{"compound": "bare monoclinic ZrO2(-111)", "system": "surface Zr atom (bonded to 6 O, and to C of the adsorbate; 1.5 Å below the adsorbate-free surface's top heavy atom) beside intact adsorbed HfCp(NMe2)3, coverage 0.75 per nm²", "method": "r2SCAN ΔSCF on r2SCAN+rVV10 geometries", "remark": "its lab check passed, but had no case like this; less sure for a transition metal in a compound", "core-level Zr 3d5/2 binding-energy shift (relative to the substrate's own line) [eV]": -0.03, "initial-state part of the Zr 3d5/2 shift (relative to the substrate's own line) [eV]": -0.03, "final-state (screening) part of the Zr 3d5/2 shift (relative to the substrate's own line) [eV]": 0.00}